Sr2Zn2O2SeS (P3m1) | r²SCAN | ab-plane effective electron mass 0.22 m_0 | conduction-band effective mass along c 0.55 m_0